Computed values

Si3≡Si• dangling bond near the SiO2/Si(001) interface, 0.7 Å into the Si from interface 2, total charge -1, reaction: Si-H + H in a bond of the channel → bare Si + H2 / r2SCAN + transition-state theory with a kT/h prefactor (remark: one path at one site in one model; the bonds that change differ from those named; the same calculation in HSE06 missed its lab check) / log10 of the zero-point-corrected forward rate per second (at 125 °C) 4.4 / log10 of the zero-point-corrected forward rate per second (at 400 °C) 8.1 / log10 of the zero-point-corrected reverse rate per second (at 125 °C) 0.8 / log10 of the zero-point-corrected reverse rate per second (at 400 °C) 6.0